Simulation summary

Calculations on Al3B3N5Sb (P3m1) with rev-vdW-DF2 (remark: doubtful: the cells may differ in a second way, such as a distortion that only some of them made, so their differences needn't come from the stated change) yield a density of states N(E) averaged over approximately E_F ± 0.4 eV of 0.145 states/eV per atom. Calculations on spinel Ni2MgO4 (spins ferromagnetic) with DFT (LDA) yield a density of states N(E) averaged over approximately E_F ± 0.4 eV of 0.593 states/eV per atom, an electron spin polarization in an energy window around E_F of 72.57 % and a max. atomic spin moment m_s of 0.730 Bohr magnetons.